Simulation summary

[RPBE] tungsten (W), (001) film, about 8 Å thick, with Ag for the outermost W: electron work function = 4.2 eV
[DFT-PBEsol] manganese rhodium phosphide MnRhP₄ (#10), (110)-oriented surface, 9.7 Å film: electron work function = 5.0 eV